compound, system, theory, remark, result
"2,2,6,6-tetramethyl-3,5-heptanedione (enol) adsorbed on hydroxylated α-Al2O3(0001), with 15.3 bridging OH per nm²", "coverage 0.73 per nm², intact", RPBE-D3//r²SCAN+rVV10, not checked against measurements, binding energy to the surface (negative if bound) -1.00 eV
a-InGaZnO4 at a low density of 5.53 g/cm³, "In atom (with a share of the trapped electrons; neighbours O at 2.11, 2.12 and 2.13 Å; nearest metal In at 2.68 Å; 2.64 Å from the defect) at an O vacancy holding one H (charge -1; as H on metal; the missing O was bonded to 1 In, 1 Ga and 1 Zn; nearest metals Ga at 1.8 Å, Zn at 1.9 Å, In at 2.6 Å, Ga at 2.8 Å and Ga at 3.4 Å)", LAK on r²SCAN geometries, "such values missed their lab check, which had only other elements; a learned potential made the glass; metals trap two of the electrons, and in HSE06 such forms are almost never as stable as charge +1", ¹¹⁵In C_Q 323 MHz; electric field gradient asymmetry parameter 0.85
gas-phase IrCl3Br fragmenting into IrCl2Br and atomic chlorine, -, B2GP-PLYP-D3(BJ)//ωB97X-D3(BJ), not checked against measurements; a ground state's spin is unsure, bond dissociation energy D_0 2.22 eV
short-circuited TiN(111)/GaN(0001)/TiN(111) capacitor with a wurtzite film and Ti-terminated electrodes, "8 cation planes thick, rock-salt TiN strained to fit the film, abrupt single-domain model", r²SCAN+rVV10, not checked against measurements, lower principal value of the electrode's lattice-mismatch strain when fitted to the film (positive if stretched) 6.6 %; major principal strain imposed on the electrode to fit the film (positive in tension) 6.6 %
gas-phase ion-pair formation e⁻ + GeH2(iBu) → GeH(iBu)⁺ + H⁻ + e⁻, -, PBE0-D3(BJ)//ωB97X-D3(BJ), not checked against measurements, thermochemical threshold at 0 K 9.53 eV
non-crystalline In–Ga–Zn oxide with [In]:[Ga]:[Zn] = 2:1:1, "In atom (bonded to 5 O; to 6 O without the defect; 2.43 Å from the defect) at an O vacancy (charge +2; the missing O was bonded to 3 In and 1 Zn; nearest metals In at 2.1 Å, In at 2.4 Å, Zn at 2.5 Å, In at 2.8 Å and Zn at 3.1 Å)", r2SCAN meta-GGA, "such values missed their lab check, which had only other elements; a learned potential made the glass; includes a lasting rearrangement of the glass; the sign means little, as η is near 1", ¹¹⁵In C_Q 323 MHz; electric field gradient asymmetry parameter 0.93
gas-phase dissociation InHMeCl⁺ → InHMe⁺ + Cl, -, ωB97M-V//ωB97X-D3(BJ), not checked against measurements, 0 K dissociation energy 1.20 eV
amorphous TiO2 with 4.1 OH per nm², "reaction O-H* + MoO2Cl2 → O-MoO2Cl* + HCl at a full inhibitor layer of bis(dimethylamino)dimethylsilane (bound by SiMe2(NMe2)2 + H* → SiC4H12N* + C2H7N; 2.0 per nm²), 1.46 nm² cell, gas at 10 Pa", transition-state theory on HSE06-D3(BJ)//r²SCAN+rVV10, not checked against measurements; one patch of a glass that a learned potential made; with estimated vibrations, "Arrhenius activation energy Ea with the adsorbed state as initial state, T = 400 °C 1.23 eV; log10 of the forward rate constant from the adsorbed state (s⁻¹) at 400 °C 4.0; log10 of the rate constant of the reverse reaction in s⁻¹ at 400 °C 9.5; lg of the reactive collision probability at the surface at 400 °C -3.7"